Calculated properties

We ran HSE06 on tetragonal thallium indium selenide (I4/mcm) and found that its theoretical smallest direct gap is 0.829 eV. When it is measured, the smallest direct gap is 1.36 eV (TlSe type, single crystal, forbidden direct transition, extrapolated to zero pressure, optical absorption). When wurtzite CdS (P63mc) is calculated with HSE06, the theoretical smallest direct gap is 1.925 eV. In the lab, it shows a band gap of 2.42 eV (bulk). When tetragonal HfSnSi2O8 (I-4m2) is calculated with HSE06, the theoretical smallest direct gap is 4.654 eV. We ran PBE on tetragonal RbNaO (P4/nmm) and found that its theoretical smallest direct gap is 0.804 eV.